{"compound": "amorphous InGaZnO₄ quenched at 3 K/ps", "system": "Ga atom (bonded to 4 O; 3.96 Å from the defect) at an O vacancy (charge 0; the missing O was bonded to 1 In, 1 Ga and 2 Zn; nearest metals In at 1.5 Å, Ga at 1.8 Å, Zn at 2.2 Å, Zn at 2.7 Å and Ga at 3.5 Å)", "method": "r²SCAN", "remark": "not checked against measurements; a learned potential made the glass; includes a lasting rearrangement of the glass; with the core hole its sign may differ", "Ga 1s binding energy shift without final-state effects, relative to the Ga average in the defect-free film [eV]": 0.18, "ΔE_B(Ga 1s, initial state) with respect to the same site in the defect-free cell [eV]": 0.10}
{"compound": "Ga₂O₃ (amorphous)", "system": "Ga atom (neighbours O at 1.83, 1.91, 1.97, 1.98 and 1.98 Å; nearest metal Ga at 2.72 Å; 4.62 Å from the defect) at an O vacancy (charge +1; the missing O was bonded to 3 Ga; nearest metals Ga at 1.7 Å, Ga at 2.1 Å, Ga at 2.4 Å, Ga at 2.6 Å and Ga at 3.3 Å)", "method": "LAK on r2SCAN geometries", "remark": "a learned potential made the glass; this form is never the stable one in HSE06", "s-like net spin within the atom's PAW radius [electrons]": 0.002, "p component of the local spin magnetization in the PAW sphere [electrons]": 0.002, "d contribution to the atomic spin moment inside the PAW sphere [electrons]": 0.001}